Simulation summary

Q: What does ωB97X-D3(BJ) give for gaseous Zn(SiCl3)Cl?
A: The dipole moment μ is 0.49 D.

Q: What does scalar-relativistic r²SCAN give for an isolated pair of neutral K and Re atoms (lowest electronic state found, positive if the Re end is positive)?
A: The μ at 0.3 Å separation is -3.35 D, the μ at 0.35 Å separation is -1.95 D, the μ at 0.4 Å separation is -1.61 D, the μ at 0.45 Å separation is -1.73 D, the μ at 0.5 Å separation is -1.74 D and the μ at 0.6 Å separation is -1.15 D.

Task: estimate the ωB97M-V without VV10//ωB97X-D3(BJ) result for gaseous SiH2(NMe2) (name: (dimethylamido)dihydridosilicon).
Answer: μ 1.60 D

Task: estimate the PBE0-D3(BJ) result for gaseous BeMe2.
Answer: electric dipole moment 0.00 D, orbital energy of the HOMO -8.05 eV, calculated energy difference between the LUMO and the HOMO 7.77 eV, zero point energy 187.6 kJ mol⁻¹, S° at T = 298 K 281 J/(mol K) and ω of the strongest IR band (harmonic) 746 cm^-1